Simulation summary

DFT (r2SCAN) gives interstitial O2 in a-InGaZnO with In:Ga:Zn = 1:1:2 (at a void-edge site hosting molecular O2 (S = 1) at q = 0, neither O coordinated to a metal, E_F = E_C, O2 gas reference) (remark: a learned potential made the glass; not checked against measurements, and a related check on crystals missed; without dispersion; one site in one model; includes a lasting rearrangement of the glass) a formation energy (charge -1) of -0.27 eV and a formation energy (charge -2) of -1.08 eV.

PBEsol + Landauer transport predicts that interstitial C at the Σ7 (321)[-111] symmetric tilt grain boundary in CsCl-type NiAl (3.26 at/nm² of solute) (remark: the same calculation in r2SCAN missed its lab check on pure metals' clean boundaries; may not be converged) has a specific resistance added to the clean boundary's of 0.109 fΩ m², a specific resistance of 0.818 fΩ m², a mean electron reflection probability of 46.2 % and a Landauer conductance per area of 0.5649 ×10¹⁵ S/m².

r²SCAN ΔSCF on r²SCAN+rVV10 geometries gives an O atom (in C2H4O; bonded to C, and to Si of the surface; accepting an H bond from O) of reacted MeCHO (turned into C3H7O (with CH3 from the slab, on Si)) on (101) face of alpha-cristobalite SiO2 with 2.4 O-bound trimethylsilyl groups and 2.4 OH groups per square nanometre (adsorption density 0.61 nm⁻²) (remark: its lab check passed, but had no case like this; one of several forms of this termination; other products may be lower) a core-level O 1s binding energy (from the vacuum level of the adsorbate-free surface, calibrated to one measured line) of 536.95 eV, a core-level O 1s binding-energy shift (relative to the substrate's own line) of -0.32 eV, an initial-state part of the O 1s shift (relative to the substrate's own line) of -0.08 eV and a final-state (screening) part of the O 1s shift (relative to the substrate's own line) of -0.24 eV.

DFT (r2SCAN) gives GaN (wurtzite), Y content 33.3% of cation sites (biaxially strained (+3%) (0001) film, single Ga32Y16N48 SQS, coherent polarization reversal through the layered hexagonal phase) (remark: not checked against measurements) a switching barrier of 224.9 meV per formula unit and an energy of the reversed state relative to the start, with the dopants left in place of -0.2 meV per formula unit.

PBE0-D3(BJ) gives the gas-phase reaction WCl5(OSiMe3) → WCl5 + OSiMe3 (remark: not checked against measurements; spin-orbit coupling is treated only roughly) a bond dissociation enthalpy at 298 K of 330.0 kJ/mol and a reaction entropy at 298 K and 1 bar of 188 J/(mol K).

optB88-vdW//rev-vdW-DF2 predicts that the reaction chain-C6* → 2 CCC* on Ru(0001) (chain-C6: a chain of bare carbon atoms) (remark: not checked against measurements) has a reaction energy (each species adsorbed separately) of -0.37 eV.

DFT (r2SCAN) predicts that migration of the C_O–V_O pair in α-Al2O3 (path: the lowest for long-range travel, charge -2) (remark: not checked against measurements) has a migration barrier of 4.81 eV.

r²SCAN+rVV10//rev-vdW-DF2 predicts that SiH2 adsorbed on Mo(110) (remark: the same calculation in rev-vdW-DF2 missed its lab check) has a formation energy (against SiH4(g) and H2(g)) of -2.00 eV.

ωB97M-V/SMD//B3LYP-D4 with no outer waters predicts that the [TiO(NH3)(H2O)4]²⁺ complex in water (octahedral structure, 2S + 1 = 1) has a Wiberg bond order from Ti to ammonia of 0.42, a Wiberg bond order from Ti to oxo of 2.10, a lowest Wiberg bond order from Ti to water of 0.18 and a highest Wiberg bond order from Ti to water of 0.41.

rev-vdW-DF2//r²SCAN+rVV10 predicts that trimethylaluminium on clean GaN(10-10) (coverage 1.01 per nm², reacted: split into AlCH3 (on Ga and N) and 2 × CH3 (on Ga), 2 Al-C bonds opened) (remark: not checked against measurements; counts from the monomer, though the vapour can be largely dimers; other products may be lower) has a reactive adsorption energy from the gas (negative if exothermic) of -3.13 eV.

HSE06 ΔSCF on r²SCAN+rVV10 geometries gives an N atom (in C6H18N3Si; bonded to 2 C and Si; accepting an H bond from O; one of 3 alike) of reacted SiH(NMe2)3 (split into C6H18N3Si (on O) and H (on Ga)) on a-InGaZnO4 (6.9 OH/nm²) (adsorption density 0.86 nm⁻²) (remark: its lab check passed, but had no case like this; one small patch, and a learned potential made the glass; the surface is metastable, as it has a lower form; other products may be lower) a core-level N 1s binding energy (from the vacuum level of the adsorbate-free surface, calibrated to one measured line) of 403.58 eV.

ωB97X-D3(BJ) predicts that gaseous InH(OiPr) (name: hydrido(isopropoxo)indium) has a In-H distance (center to ligand) of 1.762 Å, a In-O distance of 2.001 Å and a H-In-O angle of 111 degrees.

DFT (r2SCAN) gives an In atom (bonded to 5 O; 3.56 Å from the defect) at interstitial H (charge -1; as H on metal; nearest metals In at 1.8 Å, In at 2.1 Å, Ga at 2.9 Å, In at 3.6 Å and In at 3.7 Å) in a-InGaZnO (In:Ga:Zn = 10:1:1) (remark: not checked against measurements; a learned potential made the glass; usually not the lowest form at this charge; without the cell's charged background, about 0.2 eV higher per unit of positive charge; with the core hole its sign may differ) an initial-state In 1s binding-energy shift (relative to its element's mean in the defect-free film) of 0.17 eV and an initial-state In 1s binding-energy shift (relative to the same atom without the defect) of 0.07 eV.

HSE06 (relaxed in HSE06) gives a-InGaZnO (In:Ga:Zn = 3:1:1) with one O atom replaced by Cl (site: O, original bonds: O–Ga 1.85 Å, O–Ga 1.95 Å, O–In 2.16 Å) (remark: a learned potential made the glass; not checked against measurements; one site in one model) a transition level below conduction band (+1/-1) of -1.57 eV.

ωB97M-V/SMD//B3LYP-D4 predicts that the aqueous cleavage of the Ge-N bond of Ge(OH)3-NHGeH3 (a cluster model of germanium oxynitride) by OH⁻ (3 extra explicit H2O, [etchant] = 1 M, associative pathway) (remark: this method missed its lab check; the change with temperature is unreliable) has a Gibbs energy barrier at 80 °C (largest rise from the reactants or any minimum reached first) of 44.1 kJ/mol and a log10 of the Eyring rate per bond in s⁻¹ (80 °C, 1 mol/L of etchant) of 6.4.

r²SCAN+rVV10 gives NH3 on freestanding 1L-WS2 (molecularly adsorbed at 0.72 per nm²) a shortest nonbonded distance from adsorbate N to surface S of 3.33 Å and a largest change in N-H bond length on adsorption of 0.000 Å.